Simulation summary

Cd3Zn2Se2Te3 (R3m)
functional: PBEsol
hole mass (harmonic mean over directions): 0.171 m_e
shear modulus (Hill average): 18.03 GPa
Young's modulus (Hill average): 48.13 GPa
elastic constant C11: 76.69 GPa
elastic constant C12: 35.62 GPa

SnPt2Se6 (P-31m), sheet, 2 layers
functional: rev-vdW-DF2
remark: doubtful
hole mass (harmonic mean over directions): 1.026 m_e

trigonal Ti6Si2CF6 (P-31m, No. 162)
functional: r2SCAN+D3(BJ)
remark: doubtful
hole mass (harmonic mean over directions): 0.815 m_e

Cd2SeTe (I-42d)
functional: r2SCAN
hole mass (harmonic mean over directions): 0.235 m_e
shear modulus (Hill average): 14.71 GPa
Young's modulus (Hill average): 39.87 GPa
elastic constant C11: 57.21 GPa
elastic constant C12: 40.16 GPa
elastic constant C13: 40.36 GPa

tetragonal BaGaAlTe4 (P4/nbm, No. 125)
functional: PBEsol
hole mass (harmonic mean over directions): 0.287 m_e
shear modulus (Hill average): 14.08 GPa
Young's modulus (Hill average): 35.53 GPa
elastic constant C11: 38.52 GPa
elastic constant C12: 15.76 GPa

CaHOAt (C2/m)
functional: PBEsol
hole mass (harmonic mean over directions): 0.663 m_e
shear modulus (Hill average): 9.64 GPa
Young's modulus (Hill average): 25.94 GPa
Poisson's ratio (Hill average): 0.345
longitudinal speed of sound in a polycrystal: 2.813 km/s

monoclinic As4O2Se3S (Cm, No. 8)
functional: r2SCAN+D3(BJ)
hole mass (harmonic mean over directions): 0.660 m_e

triclinic K2AuI3Br2 (P-1, No. 2)
functional: HSE06
remark: doubtful
hole mass (harmonic mean over directions): 0.159 m_e

rhombohedral Cu4C4N4Se3S (R3m, No. 160)
functional: HISS+SOC
hole mass (harmonic mean over directions): 0.557 m_e

tetragonal NaLiTe (P4/nmm, No. 129)
functional: r2SCAN
remark: doubtful
hole mass (harmonic mean over directions): 0.534 m_e

monoclinic MnS6F2 (C2/m, No. 12)
functional: SOGGA
remark: not the ground state; doubtful
hole mass (harmonic mean over directions): 2.736 m_e

monoclinic Mg2Zn5Hg3S6Se4 (C2, No. 5)
functional: N12
hole mass (harmonic mean over directions): 0.338 m_e

IrSF (P3m1)
functional: EV93
hole mass (harmonic mean over directions): 1.212 m_e

monoclinic Mg2SnGe2O8 (C2/m, No. 12)
functional: MS2
hole mass (harmonic mean over directions): 2.843 m_e

monoclinic Sb4S2SeTe3 (Cm, No. 8)
functional: r2SCAN+D3(BJ)
hole mass (harmonic mean over directions): 0.272 m_e

rhombohedral CaMgSbI (R-3m, No. 166), sheet, layer count 1
functional: r2SCAN+D3(BJ)-ATM+SOC
hole mass (harmonic mean over directions): 0.281 m_e

triclinic AgLiCdSiSe3S (P1, No. 1)
functional: r2SCAN
remark: doubtful
hole mass (harmonic mean over directions): 0.870 m_e

monoclinic CaMgNbN3 (C2, No. 5)
functional: PBEsol
hole mass (harmonic mean over directions): 0.594 m_e
highest zone-centre vibration of the computed cell: 801.5 cm⁻¹

CaZn2TeO6 (R3)
functional: TASK
hole mass (harmonic mean over directions): 3.732 m_e

tetragonal BeZnS2 (I-42d, No. 122)
functional: r2SCAN
hole mass (harmonic mean over directions): 0.625 m_e

orthorhombic Sr3PSb (Pmmn, No. 59)
functional: PBEsol
hole mass (harmonic mean over directions): 0.692 m_e
shear modulus (Hill average): 22.40 GPa
Young's modulus (Hill average): 55.97 GPa
highest zone-centre vibration of the computed cell: 226.0 cm⁻¹
Poisson's ratio (Hill average): 0.249
longitudinal speed of sound in a polycrystal: 4.020 km/s

monoclinic Ta2VO6 (C2/m, No. 12)
functional: PBEsol
remark: doubtful: the gap is so narrow that the bands may be inverted
hole mass (harmonic mean over directions): 4.884 m_e

monoclinic Al2YBiO6 (Cm, No. 8)
functional: r2SCAN
hole mass (harmonic mean over directions): 1.394 m_e

monoclinic KLiCdO2 (C2/m, No. 12)
functional: BLYP
remark: doubtful
hole mass (harmonic mean over directions): 2.548 m_e

monoclinic Cu4ZrSnS6 (Cm, No. 8)
functional: r2SCAN
remark: doubtful: the gap is so narrow that the bands may be inverted
hole mass (harmonic mean over directions): 0.577 m_e

rhombohedral YZnPS (R-3m, No. 166), sheet, 2-layer stack
functional: rev-vdW-DF2
remark: doubtful: the cell isn't fully relaxed
hole mass (harmonic mean over directions): 0.215 m_e

BaSrIn4O8 (Pm)
functional: PBEsol
hole mass (harmonic mean over directions): 1.447 m_e
median energy of the optical transitions: 7.761 eV
energy of mixing from BaIn2O4 and SrIn2O4 in the P21/m structure: 5.074 meV/atom

monoclinic TaGaOCl4 (C2, No. 5)
functional: PBEsol
hole mass (harmonic mean over directions): 0.758 m_e

Bi2Se2Te (R3m), sheet, 1 layer
functional: TASK
hole mass (harmonic mean over directions): 0.468 m_e

tetragonal Rb2CuAuBr6 (I4/mmm, No. 139)
functional: LDA
hole mass (harmonic mean over directions): 0.381 m_e

WMoSSe3 (P2/m), sheet, 1 layer
functional: rVV10
hole mass (harmonic mean over directions): 0.560 m_e

monoclinic SnSe (P21/m, No. 11), sheet, 2-layer stack
functional: PBEsol
remark: doubtful: the cells may differ in a second way, such as a distortion that only some of them made, so their differences needn't come from the stated change
hole mass (harmonic mean over directions): 0.263 m_e